Calculated properties

r2SCAN run on Hg3Zn3Se2Te4 (space group Cm), neutral vacancy on the Se sublattice (V_Se) (site 1 of 2), supercell size: 36 atoms finished: average outward relaxation of the first-neighbor shell around the defect = -0.100 angstrom, maximum atomic displacement in the host lattice = 2.362 angstrom
r2SCAN run on Zr2MoSi6 (space group C222), neutral Mo-on-Si antisite (next to 1 Mo, 5 Si and 4 Zr), 36-atom cell finished: average outward relaxation of the first-neighbor shell around the defect = 0.011 angstrom, maximum atomic displacement in the host lattice = 0.125 angstrom
PBEsol run on CeIrAlH2 (cerium iridium aluminum hydride) (space group P63/mmc), neutral vacancy on the H sublattice (V_H), supercell size: 30 atoms finished: average outward relaxation of the first-neighbor shell around the defect = -0.059 angstrom, maximum atomic displacement in the host lattice = 0.059 angstrom
r2SCAN run on Sr3CaF8 (strontium calcium fluoride) (space group I4/mmm), neutral vacancy on the Sr sublattice (V_Sr) (site 2 of 2), supercell size: 48 atoms finished: average outward relaxation of the first-neighbor shell around the defect = 0.145 angstrom, maximum atomic displacement in the host lattice = 0.159 angstrom
r2SCAN run on Hf3Zr2C2N3 (space group Cm), neutral vacancy on the Zr sublattice (V_Zr) (next to 6 N), supercell size: 30 atoms finished: average outward relaxation of the first-neighbor shell around the defect = 0.129 angstrom, maximum atomic displacement in the host lattice = 0.140 angstrom
PBEsol run on Rb3CrH6 (rubidium chromium hydride) (space group Fm-3m), neutral vacancy on the Rb sublattice (V_Rb) (6-fold site), supercell size: 40 atoms finished: average outward relaxation of the first-neighbor shell around the defect = 0.007 angstrom, maximum atomic displacement in the host lattice = 0.229 angstrom
r2SCAN run on Cd4HgS3Te2 (space group Cm), neutral Hg-on-Cd antisite (next to 3 S and 1 Te), 30-atom cell finished: average outward relaxation of the first-neighbor shell around the defect = 0.022 angstrom, maximum atomic displacement in the host lattice = 0.052 angstrom
r2SCAN run on Y8Sb3PTe4 (space group R-3m), neutral antisite Sb on the Y sublattice (Sb_Y) (next to 3 Sb and 3 Te), supercell size: 32 atoms finished: average outward relaxation of the first-neighbor shell around the defect = 0.118 angstrom, maximum atomic displacement in the host lattice = 0.433 angstrom
r2SCAN run on Cs2Zn3S4 (cesium zinc sulfide) (space group Ibam), neutral vacancy on the Zn sublattice (V_Zn) (site 1 of 2), supercell size: 36 atoms finished: average outward relaxation of the first-neighbor shell around the defect = -0.006 angstrom, maximum atomic displacement in the host lattice = 0.172 angstrom
r2SCAN run on BaTiP2S8 (space group P-3), neutral P vacancy, 36-atom cell finished: average outward relaxation of the first-neighbor shell around the defect = -0.481 angstrom, maximum atomic displacement in the host lattice = 1.996 angstrom
r2SCAN run on Zr2Ti4MoN7 (zirconium titanium molybdenum nitride) (space group P-1), neutral vacancy on the N sublattice (V_N) (next to 1 Mo, 4 Ti and 1 Zr), supercell size: 42 atoms finished: average outward relaxation of the first-neighbor shell around the defect = 0.010 angstrom, maximum atomic displacement in the host lattice = 0.194 angstrom
r2SCAN run on Sc4As2SeS (space group P2/m), neutral vacancy on the Sc sublattice (V_Sc) (next to 3 As, 2 S and 1 Se), supercell size: 32 atoms finished: average outward relaxation of the first-neighbor shell around the defect = 0.022 angstrom, maximum atomic displacement in the host lattice = 0.097 angstrom
r2SCAN run on SrAg2BiF8 (strontium silver bismuth fluoride) (space group P-1), neutral antisite Bi on the Ag sublattice (Bi_Ag), supercell size: 36 atoms finished: average outward relaxation of the first-neighbor shell around the defect = 0.047 angstrom, maximum atomic displacement in the host lattice = 0.365 angstrom
r2SCAN run on In3Ga4As2Sb5 (space group P1), neutral vacancy on the As sublattice (V_As) (next to 3 Ga and 1 In), supercell size: 28 atoms finished: average outward relaxation of the first-neighbor shell around the defect = -0.204 angstrom, maximum atomic displacement in the host lattice = 1.157 angstrom
r2SCAN run on intermetallic TaNbW2Co12 (space group Pmm2), neutral vacancy on the W sublattice (V_W) (site 2 of 2), supercell size: 32 atoms finished: average outward relaxation of the first-neighbor shell around the defect = -0.050 angstrom, maximum atomic displacement in the host lattice = 0.104 angstrom
r2SCAN run on intermetallic RhPdCuIn (space group F-43m), neutral antisite Rh on the Cu sublattice (Rh_Cu), supercell size: 32 atoms finished: average outward relaxation of the first-neighbor shell around the defect = 0.032 angstrom, maximum atomic displacement in the host lattice = 0.047 angstrom